Calculated properties

Formula & Symmetry & Case & Functional & Remark & Result \\
\hline
hafnium(IV) silicate & I4₁/amd & Ti_{Hf}-N_{O} complex, global-minimum configuration found for each charge state & r²SCAN & not checked against measurements & relaxation volume in charge state 0 -4.0 Å^3 \\
Cl-covered GaN(0001), θ = 0.75 per top Ga atom & - & recoil ejection of Ga from the surface, kick along the outward normal to Ga, 3 Ga-N and 2 Ga-Cl bonds to the surface, 2.12 Å below the highest atom, 1.05 nm² cell at 0 K & PBEsol on r2SCAN geometries & not checked against measurements & energy to remove a neutral Ga atom to infinity without relaxation 10.45 eV \\
In-Ga-Zn oxide (amorphous, 5:1:3 metal atomic ratio) & - & O atom (bonded to 3 In and 1 Zn; 2.89 Å from the defect) at an O vacancy (charge +2; the missing O was bonded to 2 In and 2 Zn; nearest metals In at 2.1 Å, Zn at 2.2 Å, In at 2.6 Å, Zn at 2.8 Å and In at 3.4 Å) & r²SCAN & such values missed their lab check; a learned potential made the glass & C_Q(¹⁷O) -2.77 MHz; asymmetry η_Q of the quadrupole coupling tensor 0.46 \\
NbSi2 & P6222 & P migration by the interstitial mechanism, on the way P takes a site of Si and pushes that atom out, in the fastest direction, along [001], under 1 bar each of PH3 and H2, as if the solution stayed dilute and no compound formed & RPBE + harmonic transition-state theory on rescaled r2SCAN geometries and vibrations & not checked against measurements; one saddle of the network is mostly a move of host atoms, with an assumed prefactor & log₁₀ of the permeability Φ (atoms m⁻¹ s⁻¹) at 100 °C -28.4; log₁₀ of the permeability Φ (atoms m⁻¹ s⁻¹) at 400 °C -5.8; log₁₀ of the permeability Φ (atoms m⁻¹ s⁻¹) at 800 °C 4.9 \\